Calculated properties

Within r2SCAN, the Ni_Mo defect (site 2 of 2) in β-magnesium molybdate (C2/m) (1-in-4 replacement) is found to have a net spin magnetisation per cell of 4 μ_B and a highest spin moment of any atom of 1.359 μ_B.
Within PET-OMat-S (machine-learned potential), Fe5Co6Si (Immm) (remark: without LO-TO splitting) is found to have a highest optical phonon frequency at Γ of 314 cm^-1.
Within PBEsol, Li2AgVS3Se (Cm) (remark: doubtful: two programs disagree under PBEsol) is found to have an atomic volume of 25.7 Å³ per atom.
Within MS1, the Hf4FeGa (101) surface (P4/mcc) (8.3 Å thick) is found to have a DOS within ~0.2 eV of EF of 1.173 states/eV per atom.